Simulation summary

HSE06 hybrid DFT predicts that the Sc-on-Al or Sc-on-Ga substitutional defect at the interface of AlAs on (001) GaAs (2D concentration of 1.56×10¹⁴ atoms per cm²) has a segregation energy from bulk GaAs of -0.11 eV, a segregation energy from bulk AlAs of 0.04 eV, a partition energy in AlAs relative to GaAs of -0.15 eV and a change in the band offsets of AlAs relative to GaAs of 0.04 eV.
r2SCAN meta-GGA predicts that interstitial H at the TiSi(010)/Si(110) interface (2D concentration of 0.8×10¹⁴ atoms per cm²) (remark: the contact is strongly strained; an idealized interface; this method failed its lab check) has an E_seg (from bulk Si) of -1.79 eV and a segregation energy from bulk TiSi of -0.39 eV.